First-principles data

CoSc<sub>4</sub> (I4/m) by MS0 (remark: doubtful: it includes the strain energy of another functional's geometry) => enthalpy of formation -0.13 eV atom⁻¹